Computed values

ωB97M-V/SMD//B3LYP-D4 run on second intermediate in the aqueous cleavage of the Hf-O bond of Hf(OH)3-OSi(OH)3 (a cluster model of a silicate of Hf) by HCl, 3 further explicit waters, etchant at 1 mol/L, its parts already together, a path on which the metal first binds the new group; at this point: with the bond whole and a new group other than water on the metal finished: Hf-O Wiberg bond order (bond to the leaving group) = 0.29, intrinsic atomic orbital charge on the central Hf = 1.61 e, intrinsic atomic orbital charge on the leaving O = -0.86 e, Hf-Cl Wiberg bond order (new bond) = 0.63
r2SCAN on HSE06 geometries run on beta-Si₃N₄, vacancy–Ge complex (VN–GeSi), charge -2, spin 1/2, on the N site with 3 Si at a mean 1.74 Å, about Cs symmetry, nucleus: Ge with 3 N at 2.01 to 2.15 Å and 2 Si at 2.43 Å, part of the defect and with the most spin finished: quadrupole coupling eQVzz/h of ⁷³Ge = 47.2 MHz, net spin on the atom (in its Voronoi cell) = 0.329 electrons
ωB97M-V//ωB97X-D3(BJ) run on dissociation of gas-phase SiF₄⁺ into SiF₃⁺ and F (remark: not checked against measurements; unsure, as CCSD(T) disagrees) finished: dissociation energy at 0 K = 0.91 eV
RPBE//rev-vdW-DF2 run on an adlayer of CH3CH(CH3)O on Al-terminated γ-TiAl(110), 1.37 nm² cell (remark: not checked against measurements; the surface itself rearranges; at best metastable in rev-vdW-DF2; may be far too high, as forms that rebuild the surface were set aside) finished: mean formation energy per adsorbate (8.8 per nm², against CH4(g), H2O(g) and H2(g)) = 5.06 eV
PBEsol run on L21 Ni₂ZnGe (remark: not checked against measurements) finished: Fermi surface area summed over both spins = 42.7 Å⁻², mean Fermi velocity = 6.71 ×10⁵ m/s, density of states at the Fermi level = 0.463 states/(eV atom)
HSE06 run on wz-Ga₀.₇₅Sc₀.₂₅N with a cation-site In concentration of 4.17%, zero stress, single Ga₃₄Sc₁₂In₂N₄₈ SQS, monodomain state (remark: the same calculation in r2SCAN+rVV10 missed its lab check) finished: piezoelectric constant d33 = 8.4 pm/V, piezoelectric constant d31 = -3.4 pm/V, piezoelectric constant d15 = -3.2 pm/V, piezoelectric constant d33,f of a clamped film (along c) = 5.42 pm/V
HSE06 on r2SCAN geometries run on In-Ga-Zn oxide (amorphous, 1:2:1 metal atomic ratio), O atom (bonded to 1 In and 2 Ga; 3.60 Å from the defect) at an O vacancy (charge 0; the missing O was bonded to 1 Ga and 3 Zn; nearest metals Zn at 1.5 Å, Zn at 1.6 Å, Zn at 1.6 Å, Ga at 2.7 Å and In at 3.5 Å) (remark: such values missed their lab check; a learned potential made the glass) finished: quadrupole coupling C_Q of ¹⁷O = 5.26 MHz
r2SCAN+rVV10 on rescaled rev-vdW-DF2 geometries run on inward N diffusion step at the NiAl(110) surface terminated by Al and Ni, 1.4 N atoms/nm², from the lowest-energy site within 2.15 Å below the surface to the lowest-energy site at a depth of 2.15–4.3 Å (remark: not checked against measurements) finished: overall barrier (without zero-point energy) = 1.17 eV
scalar-relativistic CCSD(T) run on isolated system of one neutral scandium atom and one neutral iodine atom, lowest state found, E(AB) − E(A) − E(B) (remark: not checked against measurements) finished: interaction energy (0.25 Å apart) = 11320.1 eV, interaction energy (0.3 Å apart) = 7313.6 eV, interaction energy (0.35 Å apart) = 4939.5 eV, interaction energy (0.4 Å apart) = 3474.8 eV, interaction energy (0.5 Å apart) = 1889.9 eV, interaction energy (0.6 Å apart) = 1063.1 eV
HSE06 on r2SCAN+rVV10 geometries run on layered hexagonal (held flat) AlN with Y on 41.7% of the cation sites, stress-free, one quasi-random Al28Y20N48 cell (remark: not checked against measurements) finished: highest filled level relative to the wurtzite phase's (aligned at the anions) = 0.80 eV, lowest empty level relative to the wurtzite phase's (aligned at the anions) = -0.41 eV
r2SCAN+rVV10 + harmonic transition-state theory on rescaled rev-vdW-DF2 geometries and vibrations run on B diffusing outward at the Si-terminated (111) surface of TiSi₂ in the C54 structure, axes a < b < c, 1.5 B atoms/nm², from its most stable site 2.15 to 4.3 Å deep to that up to 2.15 Å deep (remark: not checked against measurements; the clean surface is partly reconstructed) finished: log10 of the rate constant in s⁻¹ (200 °C) = 1.2, log10 of the rate constant in s⁻¹ (300 °C) = 3.3, log10 of the rate constant in s⁻¹ (400 °C) = 4.8
LDA run on α-PbO₂-type (TiO₂)_16 cell with 1 × Mg_Ti and 1 × V_O, minimum-energy configuration among those examined, at zero applied stress (remark: the same calculation in r2SCAN+rVV10 missed its lab check; these methods wrongly put other TiO2 phases below rutile; the α-PbO2-type cell's phonons weren't tested) finished: energy relative to the rutile phase = -0.5 meV per formula unit
HISS + one-dimensional multiphonon theory with HSE06 coupling run on zinc-blende Si₀.₅Ge₀.₅, Co atom occupying a Si lattice site (CoSi), chemically ordered alloy, total spin moment of 2 μ_B in the -1 charge state and 3 μ_B in the -2 charge state (remark: the carrier changes its orbital on the way; from an extrapolated curve; other routes probably dominate; such values missed their lab check badly, and real capture can be far faster) finished: direct multiphonon capture cross-section at 300 K (hole capture at charge -2) = 6.3e-22 cm²
r2SCAN+rVV10 run on acetone adsorbed on 4H-SiC(0001), with one OH on each top Si atom, 1.02 intact molecules per nm² (remark: an idealized termination) finished: net Bader charge on the adsorbate = 0.02 e, vacuum level shift on adsorption = -0.58 eV
transition-state theory on r2SCAN+rVV10 run on single Mo adatom on 1 ML pseudomorphic Nb/Ta(110) (remark: not checked against measurements; the added element's arrangement is assumed) finished: rate per path of hopping in the easiest direction (25 °C) = 140000 s⁻¹, rate per path of hopping in the easiest direction (100 °C) = 3.7e+06 s⁻¹, rate per path of hopping in the easiest direction (250 °C) = 1.6e+08 s⁻¹, rate per path of hopping in the easiest direction (400 °C) = 1.3e+09 s⁻¹
ωB97M-V//ωB97X-D3(BJ) run on gas-phase dissociative ionization e⁻ + SnH2(NCMe) → SnH2⁺ (as loosely held pieces) + MeCN + 2 e⁻, NCMe: acetonitrile (remark: not checked against measurements) finished: thermochemical threshold energy at 0 K = 8.30 eV
HISS run on oxygen vacancy with incorporated hydrogen near the interface between amorphous HfO₂ and the amorphous InGaZn₄O₇ beneath it, at a depth of 1.0 Å in amorphous HfO₂ from interface 1 (remark: one site in one model; shallow levels aren't counted; the passivant doesn't stay bonded at the defect; includes a wider rearrangement of the stack; its depth differs with its charge) finished: stable charge across the gap of amorphous InGaZn4O7 = 3 e
rev-vdW-DF2 run on CH₂CHCCH adsorbed on Si-terminated IrSi(011) (axes b < a < c) (remark: this method missed its lab check) finished: adsorption energy (negative if bound) = -2.82 eV, formation energy (against CH4(g) and H2(g)) = 4.08 eV
rev-vdW-DF2 run on Ni(111) with adsorbed CNH (remark: this method missed its lab check) finished: formation energy (against CH4(g), NH3(g) and H2(g)) = 1.59 eV
PBE0-D3(BJ) run on gas-phase reaction W(NEt2)6 → W(NEt2)5 + NEt2 (remark: not checked against measurements) finished: bond dissociation enthalpy at 298 K = 160.4 kJ/mol, reaction entropy at 298 K and 1 bar = 257 J/(mol K)
r2SCAN-D4//ωB97X-D3(BJ) run on gas-phase dissociation AlMe3(AsH3) → AlMe2(AsH3) + CH3 (remark: not checked against measurements) finished: bond dissociation energy at 0 K = 3.22 eV
HSE06 run on zincite (ZnO), vacancy–In complex (VZn–InZn), charge 0, spin 1/2, about C1 symmetry, nucleus: In with 4 O at 1.98 to 2.16 Å, part of the defect, 4.56 Å from the atom with the most spin finished: quadrupole coupling eQVzz/h of ¹¹⁵In = 263 MHz, field-gradient asymmetry η = 0.88, net spin on the atom (in its Voronoi cell) = 0.000 electrons
PBEsol run on tetragonal Al₃V (I4/mmm), randomly distributed substitutional V on Al sites, D022 structure, 6.2 per 100 lattice sites, or 8% of the Al sites, begun with parallel moments finished: typical distance from V to the nearest V = 2.69 Å, typical distance from V to the nearest Al = 2.63 Å, typical distance from Al to the nearest Al = 2.65 Å
LDA on r2SCAN+rVV10 geometries run on free-standing Hf₀.₅Zr₀.₅O₂ slab (parent phase: polar orthorhombic Pca21, orientation: (001), cation layers: 6), P ∥ c, alternating Hf/Zr planes, 1 H₂O(ads) per face and 1 H⁺ moved (P+ face → P− face) per 26 Å² (remark: not checked against measurements; rough, as the bare film leaves this phase) finished: energy change from the bare film (per cell, taking up H2O, negative if favorable) = -4.190 eV
r2SCAN+rVV10 run on OH* on bixbyite In₂O₃(111) fluorinated with 3.4 bridging F per nm², 0.56 intact molecules per nm² finished: net Bader charge on the adsorbate = -0.39 e, vacuum level shift on adsorption = -0.04 eV, magnitude of the adsorbate's Hirshfeld spin moment = 0.44 μB
transition-state theory on r2SCAN+rVV10 run on Pt(111), with a quarter layer of O in fcc hollows (2×2), reaction RuCp2 → Ru(C5H5)* + C5H5* (dissociative adsorption), 1.07 nm² cell (remark: this method missed its lab check on barriers; a lower path may exist; its electronic state is in doubt) finished: log10 of the rate constant of crossing the barrier in s⁻¹ (from the adsorbed state, 100 °C) = 5.6, log10 of the rate constant of crossing the barrier in s⁻¹ (from the adsorbed state, 200 °C) = 7.1, log10 of the rate constant of crossing the barrier in s⁻¹ (from the adsorbed state, 300 °C) = 8.0, log10 of the rate constant of crossing the barrier in s⁻¹ (from the adsorbed state, 400 °C) = 8.7
B2GP-PLYP-D3(BJ)//ωB97X-D3(BJ) run on gas-phase DEA pathway of Ir(O₂CH)₃ with Ir(O₂CH)₂⁻ as the ionic fragment and O₂CH as the neutral fragment (remark: not checked against measurements; a ground state's spin is unsure) finished: thermochemical threshold energy at 0 K = 1.91 eV
scalar-relativistic r2SCAN run on isolated system of one neutral potassium atom and one neutral lanthanum atom, lowest state identified, spin-unrestricted SCF finished: net number of unpaired spins (1.4 Å apart) = 4, net number of unpaired spins (1.8 Å apart) = 2, net number of unpaired spins (2 Å apart) = 2, net number of unpaired spins (2.2 Å apart) = 2, net number of unpaired spins (2.4 Å apart) = 2, net number of unpaired spins (2.6 Å apart) = 2
harmonic transition-state theory on RPBE//rev-vdW-DF2 run on reaction HMe-amd* → Me-amd* + H* on Al/Rh-terminated RhAl(110), HMe-amd: N,N'-dimethylacetamidine, Me-amd: N,N'-dimethylacetamidinate (remark: the reactant is unbound in this method, so this means little) finished: log10 of the forward rate constant in s⁻¹ (200 °C) = 13.0, log10 of the forward rate constant in s⁻¹ (300 °C) = 13.1, log10 of the forward rate constant in s⁻¹ (400 °C) = 13.1
r2SCAN run on tetragonal Re₂Al (I4/mmm), Re interstitial (Reᵢ) (remark: this method missed its lab check on diffusion in compounds; a lower path may exist) finished: migration barrier (in the basal plane) = 0.93 eV, activation energy of diffusion, formation plus migration (in the basal plane, stoichiometric crystal at 300 °C) = 9.12 eV, migration barrier counted from the lowest metastable state on its path (in the basal plane) = 0.29 eV, migration barrier (along c) = 0.94 eV, activation energy of diffusion, formation plus migration (along c, stoichiometric crystal at 300 °C) = 9.13 eV
rev-vdW-DF2 run on reaction acac* → CH₃CCHC(CH₃)O* + O* on Al/Ir-terminated IrAl(110), acac: acetylacetonate (remark: not checked against measurements) finished: reaction energy (each species adsorbed separately) = -0.26 eV
RPBE + dilute-defect thermodynamics run on trigonal Pt₂Al₃ (P-3m1), Pt-rich by 0.2 at.% (remark: the same calculation in r2SCAN missed its lab check on diffusion in compounds) finished: effective activation energy at 300 °C of diffusion by the Al vacancy, formation plus migration (in the basal plane) = 1.64 eV, effective activation energy at 300 °C of diffusion by the Pt vacancy, formation plus migration (in the basal plane) = 5.11 eV, effective activation energy at 300 °C of diffusion by the Pt antisite-vacancy pair, formation plus migration (in the basal plane) = 1.60 eV, effective activation energy at 300 °C of diffusion by the Al interstitial, formation plus migration (in the basal plane) = 3.20 eV, effective activation energy at 300 °C of diffusion by the Pt interstitial, formation plus migration (in the basal plane) = 1.97 eV